Computed values

r2SCAN gives rhombohedral MgSn(BO₃)₂ [No. 148] a mean on-site interatomic force constant (IFC) for Mg of 146 N/m, a mean on-site interatomic force constant (IFC) for Sn of 429 N/m, a mean on-site interatomic force constant (IFC) for B of 630 N/m and a mean on-site interatomic force constant (IFC) for O of 353 N/m. r2SCAN gives rhombohedral NaVSe₂ [No. 166] a mean on-site interatomic force constant (IFC) for Na of 34 N/m, a mean on-site interatomic force constant (IFC) for V of 105 N/m and a mean on-site interatomic force constant (IFC) for Se of 100 N/m. r2SCAN gives monoclinic SrAg₂GeSe₂S₂ [No. 5] a mean on-site interatomic force constant (IFC) for Ag of 52 N/m, a mean on-site interatomic force constant (IFC) for Sr of 40 N/m, a mean on-site interatomic force constant (IFC) for Ge of 238 N/m, a mean on-site interatomic force constant (IFC) for Se of 114 N/m and a mean on-site interatomic force constant (IFC) for S of 113 N/m. r2SCAN predicts that FeSi-type RuSi [No. 198] has a mean on-site interatomic force constant (IFC) for Ru of 305 N/m and a mean on-site interatomic force constant (IFC) for Si of 195 N/m. r2SCAN gives monoclinic Cu₂ZrTe₂S [No. 12] a mean on-site interatomic force constant (IFC) for Cu of 76 N/m, a mean on-site interatomic force constant (IFC) for Zr of 167 N/m, a mean on-site interatomic force constant (IFC) for Te of 124 N/m and a mean on-site interatomic force constant (IFC) for S of 128 N/m. r2SCAN predicts that orthorhombic SrLaAl₃O₇ [No. 35] has a mean on-site interatomic force constant (IFC) for Sr of 115 N/m, a mean on-site interatomic force constant (IFC) for La of 187 N/m, a mean on-site interatomic force constant (IFC) for Al of 470 N/m and a mean on-site interatomic force constant (IFC) for O of 251 N/m. r2SCAN predicts that tetragonal EuZnSbF [No. 129] has a mean on-site interatomic force constant (IFC) for Eu of 77 N/m, a mean on-site interatomic force constant (IFC) for Zn of 61 N/m, a mean on-site interatomic force constant (IFC) for Sb of 107 N/m and a mean on-site interatomic force constant (IFC) for F of 58 N/m. r2SCAN predicts that tetragonal ZrCo₂Si₂ [No. 139] has a mean on-site interatomic force constant (IFC) for Zr of 133 N/m, a mean on-site interatomic force constant (IFC) for Co of 252 N/m and a mean on-site interatomic force constant (IFC) for Si of 250 N/m. r²SCAN+rVV10 predicts that C4H4Li2O6 [C2221] has a mean on-site interatomic force constant (IFC) for Li of 85 N/m, a mean on-site interatomic force constant (IFC) for H of 232 N/m, a mean on-site interatomic force constant (IFC) for C of 824 N/m and a mean on-site interatomic force constant (IFC) for O of 449 N/m. r²SCAN+rVV10 predicts that trigonal BaSnP₂Se₈ [No. 147] has a mean on-site interatomic force constant (IFC) for Ba of 30 N/m, a mean on-site interatomic force constant (IFC) for Sn of 125 N/m, a mean on-site interatomic force constant (IFC) for P of 260 N/m and a mean on-site interatomic force constant (IFC) for Se of 107 N/m. r2SCAN predicts that orthorhombic Ba₂Ta₂O₇ [No. 63] has a mean on-site interatomic force constant (IFC) for Ba of 127 N/m, a mean on-site interatomic force constant (IFC) for Ta of 509 N/m and a mean on-site interatomic force constant (IFC) for O of 203 N/m. r2SCAN gives orthorhombic ZnV₂S₄ [No. 46] a mean on-site interatomic force constant (IFC) for Zn of 108 N/m, a mean on-site interatomic force constant (IFC) for V of 169 N/m and a mean on-site interatomic force constant (IFC) for S of 151 N/m.